| Crystal | Symmetry | Theory | Largest local magnetic moment (spin contribution) [μB] |
|---|---|---|---|
| FeK3O9Ta2 | P-3m1 | r²SCAN+rVV10 | 2.380 |